Simulation summary

At the r2SCAN+rVV10 level, glassy tantalum titanium niobium oxide (Ti/(Ta+Ti+Nb) = 0.3, Nb/(Ta+Ti+Nb) = 0.12) (remark: a learned potential made the glass) shows a density (d) of 6.196 g/cc, a modulus of elasticity of 87.430 GPa, an average cation coordination number of 5.494, a mean nearest-neighbour bond distance of 1.944 Å and a per-atom formation energy of -3.064 eV/atom.